Task: estimate the HSE result for a La substitutional on Hf adjacent to a Ta substitutional on Hf (La_{Hf}–Ta_{Hf}) in orthorhombic HfO₂ (#29) (charge -1, spin 1/2, about C1 symmetry, nucleus: Hf with 7 O at 2.03 to 2.27 Å, 3.43 Å from the atom with the most spin) (remark: the electron may be partly the host's own).
Answer: net spin on the atom (in its Voronoi cell) 0.001 electrons and net d spin on the atom (in its PAW sphere) 0.001 electrons

Q: What does DD-PBE0 on HSE06 geometries give for a Ti substitutional on Hf adjacent to interstitial H (Ti_{Hf}–Hᵢ) in ordered Hf₀.₅Zr₀.₅O₂ (#7) (polar orthorhombic phase, Hf and Zr in alternate (001) planes, charge -3, spin 1, about C1 symmetry, nucleus: Hf with 7 O at 2.06 to 2.23 Å, 3.47 Å from the atom with the most spin)?
A: The net spin on the atom (in its Voronoi cell) is 0.006 electrons.

Q: What does PBEsol on HSE06 geometries give for interstitial Ni in α-Al2O3 (R-3c) (charge +1, spin 1/2, about Ci symmetry, nucleus: Al with 6 O at 1.84 to 1.99 Å, 3.68 Å from the atom with the most spin, mean of 2 alike)?
A: The net spin on the atom (in its Voronoi cell) is 0.002 electrons.

Q: What does r2SCAN on HSE06 geometries give for a Cd substitutional on Ga adjacent to a Zn substitutional on Ga (Cd_{Ga}–Zn_{Ga}) in zinc-blende GaP (#216) (charge -1, spin 1/2, about Cs symmetry, nucleus: P with 3 Ga at 2.33 to 2.35 Å and 1 Cd at 2.51 Å, 4.07 Å from the atom with the most spin)?
A: The net spin on the atom (in its Voronoi cell) is 0.082 electrons.